Q: What does harmonic phonons in HSE06 (as a correction to r2SCAN's) give for CdAg2GeS4 [Pmn21, no. 31]?
A: The 1D u_rms (Ge, 298 K, HSE06) is 0.1003 angstrom and the mean vibration frequency ⟨ω⟩ of germanium atoms at the HSE06 level is 211 cm-1.